Computed values

Within HSE, Na2In3Br2Cl3 in Cm (remark: doubtful: it includes the strain energy of another functional's geometry) is found to have an enthalpy of mixing ΔH_mix from the C2/m end members Na2In3Br5 and Na2In3Cl5 of 1.396 meV/atom.